[ωB97M-V/C-PCM//B3LYP-D4] the aqueous cleavage of the Si-N bond of Si(OPO(OH)2)(OH)2-NHSiH3 (a cluster model of nitride in phosphoric acid) by H3PO4 with H3O⁺, 3 further explicit waters, etchant at 1 mol/L, its parts already together, an alternative to the lowest path found, associative path (remark: this method missed its lab check; ωB97M-V's Si-N barriers are far below those from measured etch rates): Gibbs free energy of activation ΔG‡ at 25 °C for the greatest climb from the reactants or any previously reached minimum = 35.7 kJ mol⁻¹
[ωB97M-V/SMD//B3LYP-D4] intermediate (IM) on the aqueous-phase pathway for Sc–N bond breaking by H3PO4 in the Sc(OH)F(H2O)-NHSc(OH)2(H2O) cluster model of ScN, 3 further explicit waters, etchant at 1 mol/L, a path on which the metal first binds the new group; at this point: with the bond whole and a new group other than water on the metal: Wiberg bond order (WBO) of the scandium–nitrogen bond to the leaving group = 0.50, intrinsic atomic orbital (IAO) charge on the Sc center = 1.40 e, IAO charge on the leaving N = -0.99 e
[LC-ωPBE-D3(BJ)/SMD//B3LYP-D4] the aqueous cleavage of the Si-H bond of Si(OSiH3)(SiH3)2-H (a cluster model of silicon's native oxide) by HF2⁻, 3 further explicit waters, etchant at 1 mol/L, associative path (remark: this method missed its lab check; the change with temperature is unreliable): per-bond log10 TST rate (rate in s⁻¹) for 1 M etchant at T = 80 °C = 0.7
[r2SCAN with half a core hole] amorphous InGaZnO4 (cooled at 270 K/ps), O atom (neighbours Zn at 1.97 Å (which has 4 O), In at 2.07 Å (5 O), Zn at 2.07 Å (4 O), In at 2.20 Å (5 O)), defect-free, quenched sample 5, 1 eV broadening, energy scale calibrated to ZnO's measured peak (remark: not checked against measurements; a learned potential made the glass): σ_peak (O K-edge absorption, 1st of 3 peaks) = 0.95 Mb, O K-edge XANES peak height (absolute cross section, 2nd of 3 peaks) = 1.47 Mb, O K-edge XAS peak height (absolute cross section, 3rd of 3 peaks) = 0.47 Mb